Crystal  Case  Method  Remark  Vertical luminescence energy for conduction-band electron capture, initial defect charge +2 [eV]  Vertical absorption energy for exciting a valence band electron to the defect at charge +2 [eV]
periclase (MgO)  Cr-for-Mg substitution, net spin moment: 2 μB for charge +2, 3 μB for charge +1  HISS  such values missed their lab check  5.72  2.09